Simulation summary

We ran r2SCAN+rVV10 on the reaction OH* + SiMe3(NHSiMe3) → hmds* + H2O (SiMe3(NHSiMe3) = hexamethyldisilazane) on OH-terminated amorphous HfO2 (6.7 OH nm⁻²) (supercell area of 1.19 nm²) (remark: one patch of a glass that a learned potential made) and found that its q_B(reacting Hf, TS) from Bader charge analysis is 2.72 e, its q_B(reacting O, TS) from Bader charge analysis is -1.31 e, its q_B(reacting N, TS) from Bader charge analysis is -2.20 e and its q_B(reacting H, TS) from Bader charge analysis is 0.58 e.

When the etch step (*O)3HfF + HCl(g) → (*O)2HfClF···*OH (HCl adding across the Hf-O back bond; Hf in place of the reacting Si atom) on α-cristobalite SiO2(101) with 4.9 single silanols per nm² (1.63 nm² cell) is calculated with r2SCAN+rVV10 (remark: charges from the smooth valence density), the Bader charge Q_B (reacting Hf, TS) is 2.64 e, the Bader charge Q_B (reacting O, TS) is -1.45 e, the Bader charge Q_B (reacting Cl, TS) is -0.47 e and the Bader charge Q_B (reacting H, TS) is 0.46 e.